| compound | space group | system | theory | result |
|---|---|---|---|---|
| NbFeSb (niobium iron antimonide) | F$\bar{4}$3m, no. 216 | holes in the valence band | HSE06 + SOC | Seebeck coefficient at 900 K (doping 1e+18 per cm³) 768 μV/K; Seebeck coefficient at 900 K (doping 1e+19 per cm³) 607 μV/K; Seebeck coefficient at 900 K (doping 1e+20 per cm³) 410 μV/K; Seebeck coefficient at 900 K (doping 1e+21 per cm³) 220 μV/K |
| Zn$_{3}$BeO$_{4}$ | Pmn2$_{1}$, no. 31 | - | r2SCAN | strongest infrared line 649 cm-1; strongest infrared line's intensity 848 km/mol; total infrared intensity 4762 km/mol; highest polar longitudinal frequency 811 cm-1 |